revTPSS predicts that BaO6SrTi2 in Pm (+1.5% uniaxial strain along [100]) has a mean electron effective mass of 0.73 electron masses.

LDA predicts that CdO4Sn3 in P4mm has a mean electron effective mass of 0.94 electron masses.

PBE predicts that GaN4Sc2Y in Cm (at 4 GPa) has a mean electron effective mass of 0.30 electron masses.

PBEsol predicts that Al2InO6Sc in P-3m1 has a mean electron effective mass of 0.43 electron masses.